Computed values

When rhodium substituting for yttrium (Rh_Y) in YAG (Al5Y3O12) (Ia-3d, No. 230) is calculated with r2SCAN, the distance from the Rh atom to its nearest neighbour, O (charge 0) is 2.11 Å, the displacement of the Rh atom from the lattice site (charge 0) is 0.26 Å, the distance from the Rh atom to its nearest neighbour, O (charge -2) is 2.07 Å and the displacement of the Rh atom from the lattice site (charge -2) is 1.01 Å.
When rhodium substituting for hafnium (Rh_Hf) in t-HfO2 is calculated with DD-RSH-CAM (remark: this charge state isn't settled), the distance from the Rh atom to its nearest neighbour, O (charge -3) is 2.00 Å and the displacement of the Rh atom from the lattice site (charge -3) is 1.18 Å.
We ran r2SCAN on rhodium substituting for hafnium (Rh_Hf) in ordered Hf0.5Zr0.5O2 (Cmmm, No. 65) and found that its distance from the Rh atom to its nearest neighbour, O (charge -3) is 2.18 Å, its displacement of the Rh atom from the lattice site (charge -3) is 0.00 Å, its distance from the Rh atom to its nearest neighbour, O (charge -5) is 1.99 Å and its displacement of the Rh atom from the lattice site (charge -5) is 1.26 Å.
We ran r2SCAN on rhodium substituting for magnesium (Rh_Mg) in normal spinel Al2MgO4 and found that its distance from the Rh atom to its nearest neighbour, O (charge +1) is 1.93 Å, its displacement of the Rh atom from the lattice site (charge +1) is 0.19 Å, its distance from the Rh atom to its nearest neighbour, O (charge 0) is 2.06 Å, its displacement of the Rh atom from the lattice site (charge 0) is 0.01 Å, its distance from the Rh atom to its nearest neighbour, O (charge -1) is 2.09 Å and its displacement of the Rh atom from the lattice site (charge -1) is 0.13 Å.